Calculated properties

| crystal | symmetry | system | theory | remark | energy of formation [eV/atom] | expt. |
|---|---|---|---|---|---|---|
| Y5PdTe4 | I4/m | - | r2SCAN+SOC | - | -1.42 | - |
| BiSnIn3 | C2/m | - | DFT-PBEsol | - | 0.01 | - |
| SrCa3Au2Zn6 | Pm | - | DFT (r2SCAN) | - | -0.46 | - |
| Li2AlGaTe4 | Pc | - | optB88-vdW | doubtful: it includes the strain energy of another functional's geometry | -0.71 | - |
| Sr4SSe3 | P2/c | - | DFT (r2SCAN) | - | -2.40 | - |
| Al5IrNiCo2Pt | Cm | - | MACE-MPA-0 (machine-learned potential) | - | -0.74 | - |
| Pb4Sr4S4TeSe3 | R3m | - | hybrid DFT (HSE06) | - | -1.37 | - |
| MoSi7C8 | P3m1 | - | PET-OMAD-S (machine-learned potential) | - | -0.13 | - |
| Sn2Ag3Au4 | C2/m | - | DFT (r2SCAN) | - | -0.04 | - |
| monoclinic zirconium(IV) molybdate | C2/c | - | DFT (r2SCAN) | - | -2.58 | - |
| Al4Cu3Ag2Ti | Cm | - | hybrid DFT (HSE06) | doubtful: it includes the strain energy of another functional's geometry | -0.04 | - |
| Sn2GeSi | P2_1/m | - | vdW-DF2 | doubtful: it includes the strain energy of another functional's geometry | 0.16 | - |
| V2Ti2SiC2 | C2/m | - | DFT-PBEsol | - | -0.50 | - |
| Os2SrO6 | P-31m | - | DFT (r2SCAN) | - | -1.60 | - |
| Sr2Pb4I11Br | Pm | - | hybrid DFT (HSE06) | doubtful: it includes the strain energy of another functional's geometry | -1.22 | - |
| GaInZn8Y2 | Immm | - | rMS-RPBEl | doubtful: it includes the strain energy of another functional's geometry | -0.30 | - |
| Pt3S2TeSe3 | - | two-dimensional structure | AM05 | doubtful: it includes the strain energy of another functional's geometry | -0.28 | - |
| Fe2Mg | P6_3/mmc | - | DFT-PBEsol | - | 0.10 | - |
| Ru2IrSi3 | P4/mmm | - | DFT-PBEsol | - | -0.59 | - |
| Cs2Sr2PAs | P4mm | - | DFT-PBEsol | - | -0.78 | - |
| Ni2WSi3 | Pmc2_1 | - | LAK | doubtful: it includes the strain energy of another functional's geometry | -0.24 | - |
| Al5GaSi6P6 | Cm | - | BEEF-vdW | - | -0.36 | - |
| Ru3WSi2 | P4/mmm | - | DFT (r2SCAN) | - | -0.47 | - |
| GaAl3Mg4Te4Se6 | Cm | - | rev-vdW-DF2 | - | -0.77 | - |
| HfSnSe3 | P2_1/m | two-dimensional structure, thickness 1 layer | optB88-vdW | - | -0.95 | - |
| A15 trivanadium silicide | Pm-3n | - | rev-vdW-DF2 | - | -0.45 | formation enthalpy -154.9 kJ/mol (cubic) |
| Ga3PAsSb | Cmc2_1 | - | WC | doubtful: it includes the strain energy of another functional's geometry | -0.24 | - |
| RhIr2Cr | Ama2 | - | DFT (r2SCAN) | - | -0.18 | - |
| NiPt2Fe3 | P4/mmm | - | hybrid DFT (HSE06) | doubtful: it includes the strain energy of another functional's geometry | -0.36 | - |
| CuNiCa2 | R3m | - | DFT (LDA) | doubtful: it includes the strain energy of another functional's geometry | -0.11 | - |
| ZrLiSe2 | P-3m1 | - | r2SCAN+SOC | doubtful: it includes the strain energy of another functional's geometry | -1.56 | - |
| LaZnAsN | R3m | - | DFT-PBEsol | - | -0.74 | - |